Calculated properties

r2SCAN meta-GGA run on ZrPd₃/GaAs (001) Schottky junction finished: interface energy per unit area = 1.11 J m⁻²